NbW2 [I4/mmm, no. 139], neutral Nb monovacancy, W-rich limit, 27-atom supercell by DFT (PBE) -> defect formation enthalpy ΔH_f 4.68 eV
Ga8Te2Se5S [Pm, no. 6], neutral native S interstitial, 32-atom supercell, elemental reference states by PET-MAD-S 1.6+D3(BJ) (machine-learned potential) -> defect formation enthalpy ΔH_f 1.27 eV
InGa2P3 [P21, no. 4], neutral In monovacancy, 24-atom supercell, elemental reference states by PET-OMat-S (machine-learned potential) -> defect formation enthalpy ΔH_f 3.81 eV
ZrBeSi [Cmcm], neutral Be-on-Si antisite, under +0.75% of biaxial strain in the (10-10) plane (on the ordered crystal's own axes), 24-atom cell, from the pure elements by DFT (PBEsol) -> defect formation enthalpy ΔH_f 1.55 eV
GaTe, neutral Te vacancy in a sheet, under +2.4% of biaxial strain in its plane, 36-atom cell, Te-rich by MACE-MPA-0 (machine-learned potential) -> defect formation enthalpy ΔH_f 2.38 eV
ordered InSe0.5S0.5 [R3m, no. 160], neutral In monovacancy (next to 1 In and 3 Se), 28-atom supercell, elemental reference states by PET-OMat-S+D3(BJ) (machine-learned potential) -> defect formation enthalpy ΔH_f 2.02 eV
Hf3S4Se2, neutral Se vacancy in a sheet, 27-atom cell, from the pure elements by DFT (PBEsol) (remark: doubtful) -> defect formation enthalpy ΔH_f 3.02 eV
CuInSSe [Pmm2, no. 25], neutral Cu monovacancy, 32-atom supercell, elemental reference states by SevenNet-0 (machine-learned potential) -> defect formation enthalpy ΔH_f 0.33 eV
AgCuAl [Imm2, no. 44], neutral Cu monovacancy, 27-atom supercell, elemental reference states by r2SCAN+D4 -> defect formation enthalpy ΔH_f 0.42 eV
WTiSe4 [P-6m2, no. 187], neutral Se monovacancy (next to 3 Ti), 24-atom supercell, elemental reference states by PET-MAD-S 1.6 (machine-learned potential) (remark: doubtful: it includes the strain energy of another functional's geometry) -> defect formation enthalpy ΔH_f 1.65 eV
ordered Ge0.5Si0.5O2 [P-421m, no. 113], neutral O monovacancy (next to 2 Ge and 1 Si), 24-atom supercell, elemental reference states by PW91 (remark: doubtful: it includes the strain energy of another functional's geometry) -> defect formation enthalpy ΔH_f 4.28 eV
HfTa2C3 [I4/mmm], neutral Ta-on-Hf antisite, 30-atom cell, from the pure elements by PET-OMAD-S (machine-learned potential) -> defect formation enthalpy ΔH_f 0.70 eV
GeHfO4 [P63mc, no. 186], neutral O monovacancy (site 2 of 2), 36-atom supercell, elemental reference states by DFT (r2SCAN) -> defect formation enthalpy ΔH_f 4.43 eV
orthorhombic RuB2, neutral Ru monovacancy, Ru-rich limit, 24-atom supercell by DFT (PBEsol) -> defect formation enthalpy ΔH_f 4.33 eV
ScInO3 [R32, no. 155], neutral native In interstitial, 40-atom supercell, elemental reference states by DFT-LDA (remark: doubtful: it includes the strain energy of another functional's geometry) -> defect formation enthalpy ΔH_f 5.42 eV
GeSi2N4 [Pm], neutral Si-on-Ge antisite (site 2 of 2), 28-atom cell, from the pure elements by SevenNet-l3i5 (machine-learned potential) -> defect formation enthalpy ΔH_f -2.51 eV